Q: What does vdW-DF2 give for HfZrS3Te (Cm) (+0.75% biaxial strain in the (100) plane)?
A: The strain energy is 1.014 meV per atom and the half-trace of the in-plane stress tensor (compression negative) is 0.859 GPa.

Task: estimate the PET-MAD-S 1.6 (machine-learned potential) result for trigonal Mg3Cd3SeTe5 (P3m1).
Answer: atomic volume 33.2 Å³ per atom

Q: What does PET-OMat-S (machine-learned potential) give for orthorhombic ordered Ta1.5Nb0.5Ru3 (Amm2)?
A: The atomic volume is 15.9 Å³ per atom.

Task: estimate the HSE06 result for tetragonal Sr2BaAl (P4mm).
Answer: calculated energy band gap 0.00 eV

Task: estimate the r2SCAN result for rhombohedral Mo2GaC (R3m).
Answer: a-axis length 3.022 angstrom, cell length c 19.93 angstrom, density ρ 8.649 g/cm³, average nearest-neighbour interatomic distance 2.270 angstrom and minimum Mo–neighbor distance d_min 2.113 angstrom
In experiments on Mo2GaC (P63/mmc), the density is 8.79 g/cm³ (theoretical density from lattice parameters).

Task: estimate the HSE06 result for La3Y3Bi3Te2Se (Cm).
Answer: atomic volume 31.6 Å³ per atom

Q: What does r2SCANh give for rhombohedral Y2In2GaN5 (R-3m)?
A: The calculated energy band gap is 2.35 eV.

Task: estimate the PBEsol result for rhombohedral RbIrSe2 (R3m).
Answer: softest optical mode frequency at q = 0 (negative if unstable) 72.11 1/cm

Task: estimate the r2SCAN+rVV10 result for rhombohedral zirconium(IV) selenide (ZrSe2) (R-3m) (P = 3 GPa).
Answer: atomic volume 24.5 Å³ per atom

Task: estimate the PBEsol result for Pd5Al3 (Cmmm).
Answer: ΔH_f -0.86 eV atom⁻¹

Task: estimate the r2SCAN+D3(BJ) result for trigonal cuprous phosphate (Cu3PO4) (P-3m1) (remark: doubtful).
Answer: hole conductivity effective mass (directional harmonic mean) 2.547 m_e

Task: estimate the LDA result for rhombohedral Sr2OS (R-3m).
Answer: softest optical mode frequency at q = 0 (negative if unstable) 109.4 1/cm

Task: estimate the LDA result for trigonal TaSn3S4Se4 (P3m1).
Answer: density of electronic states g(E) within roughly 0.4 eV on either side of the Fermi level 0.258 states/eV per atom

Q: What does LDA give for tetragonal KLiMgS2 (I-4m2)?
A: The atomic volume is 20.6 Å³ per atom.

Task: estimate the PBEsol result for cubic HfRuIrAl (F-43m) (uniaxially strained by -1% along [111]).
Answer: strain energy 1.534 meV per atom and σ (uniaxial, tension positive) -3.175 GPa

Q: What does HISS give for tetragonal YScIn (P4/nmm)?
A: The density of electronic states g(E) within roughly 0.2 eV on either side of the Fermi level is 0.713 states/eV per atom.